Simulation summary

The etch step (*Si)2(*SiH)SiF + HF(g) → (*Si)2SiF2 + *SiH2 (HF breaking the Si-Si dimer bond; doped with As; As in place of a subsurface Si, two bonds from the site) on (2×1) Si(100) with one hydrogen atom chemisorbed on each atom of the surface dimers (simulation box with 1.18 nm² in-plane area) was studied in r2SCAN+rVV10 (remark: a state is metallic, and so sensitive to the k-mesh; for very heavy doping, and the dopant's effect is uncertain by about 0.1 eV), where its length of the new silicon–fluorine bond in the reaction product equals 1.60 angstrom and its length of the new silicon–hydrogen bond in the reaction product equals 1.48 angstrom. Within r2SCAN+rVV10, atomic F adsorbed on bare CoSi2(111), ending in a Si-Co-Si trilayer (0.91 adsorbates per nm²) is found to have a Bader charge on the adsorbate (net, positive for electron loss) of -0.88 e, a Φ(with adsorbate) − Φ(without adsorbate) of 0.13 eV and a modulus of the adsorbate's Hirshfeld-projected spin magnetic moment of 0.00 Bohr magnetons. the isolated neutral P–Kr diatomic system (lowest electronic state found, positive when Kr carries the partial positive charge) was studied in scalar-relativistic r2SCAN, where its electric dipole moment μ(r = 1.8 Å) equals 3.77 D, its electric dipole moment μ(r = 2 Å) equals 3.53 D, its electric dipole moment μ(r = 2.2 Å) equals 3.16 D, its electric dipole moment μ(r = 2.4 Å) equals 1.82 D, its electric dipole moment μ(r = 2.6 Å) equals 1.32 D and its electric dipole moment μ(r = 2.8 Å) equals 0.90 D. Within PBE0-D3(BJ), the gas-phase reaction SnH3(NCO) → SnH2 + HNCO (remark: not checked against measurements) is found to have a Δ‡H at 298 K (one step) of 202.2 kJ mol⁻¹ and a ΔS^‡ for one step at 298 K, 1 bar of 0 J/(mol K). Within PBEsol on rescaled r2SCAN geometries, an isolated 1.81 nm thick (110) slab of MoSi2 (space group I4/mmm, #139) ([1-10] transport, 8 ML slab, 300 K) (remark: not checked against measurements) is found to have a G_ball/W (ΔEF = -0.2 eV) of 5.07 G₀/nm, a G_ball/W (ΔEF = -0.1 eV) of 4.38 G₀/nm, a G_ball/W (ΔEF = +0.1 eV) of 9.42 G₀/nm and a G_ball/W (ΔEF = +0.2 eV) of 9.81 G₀/nm. Within DD-RSH-CAM, W on Ga's site in wurtzite GaN (space group P63mc) is found to have a 300 K emission peak width (FWHM) for capture of a CBM electron by the +3 charge state of 0.57 eV. Within scalar-relativistic Hartree-Fock, the isolated neutral Be–K diatomic system (lowest-lying state found, measured from the free-atom dissociation limit) (remark: not checked against measurements) is found to have a potential energy of interaction with the atoms 0.7 Å apart of 105.2 eV, a potential energy of interaction with the atoms 0.8 Å apart of 71.53 eV, a potential energy of interaction with the atoms 0.9 Å apart of 48.20 eV, a potential energy of interaction with the atoms 1 Å apart of 32.67 eV, a potential energy of interaction with the atoms 1.1 Å apart of 22.42 eV and a potential energy of interaction with the atoms 1.2 Å apart of 15.73 eV. the surface reaction CH3OH* → CH3O* + H* on the Si-terminated PtSi(011) surface (axes b < a < c) was studied in rev-vdW-DF2 (remark: not checked against measurements), where its reaction energy with each species adsorbed separately equals -1.47 eV. An O atom (bonded to 2 Ga and 1 Zn; 2.62 Å from the defect) at interstitial H (charge -1; as H on metal; nearest metals Ga at 1.7 Å, Ga at 2.0 Å, Zn at 2.9 Å, Ga at 2.9 Å and Ga at 3.4 Å) in a-InGaZnO4 at a low density of 5.53 g/cm³ was studied in r²SCAN (remark: such values missed their lab check; a learned potential made the glass; usually not the lowest form at this charge; includes a lasting rearrangement of the glass), where its ¹⁷O quadrupolar coupling constant C_Q equals 4.73 MHz and its quadrupolar asymmetry equals 0.59. Within r2SCAN molecular dynamics, one impact of a neutral 6.8 eV Xe atom on bare Pt(111) (incident at 45° from the normal, on a line that passes 1.53 Å from Pt at the top and 1.54 Å from Pt at the top, slab at 0 K, depths below the host's highest atom, negative above it) (remark: one trajectory, not a mean) is found to have a projectile dNN (t = 117.6 fs) of 2.21 angstrom, a projectile dNN (t = 134.5 fs) of 2.36 angstrom, a projectile dNN (t = 190.3 fs) of 2.76 angstrom, a projectile dNN (t = 243.3 fs) of 3.52 angstrom, a projectile dNN (t = 295.6 fs) of 3.83 angstrom and a projectile dNN (t = 348.1 fs) of 4.53 angstrom. Within HSE06, the Sb_S defect in zincblende CdS (Δμi = 0 for all elements, relative to the elemental phases) (remark: not checked against measurements) is found to have a formation energy with the Fermi level at midgap of 2.98 eV, a lowest-formation-energy charge state at midgap of 0.00 e, a formation energy at the VBM for charge state +3 of 1.23 eV, a formation energy at the VBM for charge state +1 of 2.16 eV, a formation energy at the VBM for charge state 0 of 2.98 eV and a formation energy at the VBM for charge state -1 of 4.26 eV. *CH2CH → *CH2C + *H on the Al/Rh-terminated RhAl(110) facet was studied in harmonic transition-state theory on r2SCAN+rVV10//rev-vdW-DF2 (remark: the same calculation in rev-vdW-DF2 missed its lab check on barriers), where its lg(k_fwd/s⁻¹) at 200 °C equals 8.6, its lg(k_fwd/s⁻¹) at 300 °C equals 9.4, its lg(k_fwd/s⁻¹) at 400 °C equals 10.0 and its common logarithm of the rate constant of the back reaction in s⁻¹ per site, at 300 °C and unit coverages equals 9.5. The As_C defect in 3C-SiC (space group F-43m, #216) was studied in r2SCAN with HSE06 band edges (remark: a further charge may be stable; this method missed its lab check), where its most positive stable charge state equals 1 e and its lowest stable charge state equals 0.00 e. Within r²SCAN, the four-layer ABAB-stacked (hexagonal) inclusion on (111) in InSb (space group F-43m, #216) (for the pair of bounding faces) is found to have an excess volume per unit fault area, ΔV/A of 0.05 angstrom and a potential energy offset for electrons across the fault, cation-face side minus anion-face side of -0.001 eV. Within PBE0-D3(BJ)//ωB97X-D3(BJ), the ionizing collision of an electron with a free AlH(NH2)2 molecule producing Al(NH2)2 + H⁺ + 2e (remark: not checked against measurements) is found to have a thermodynamic energy threshold E_thr at 0 K of 17.15 eV. Within CCSD(T)//ωB97X-D3(BJ), the gas-phase dissociative electron attachment e⁻ + GeMe(vinyl) → Ge(vinyl) + CH3⁻ (remark: not checked against measurements) is found to have a thermodynamic energy threshold E_thr at 0 K of 2.73 eV.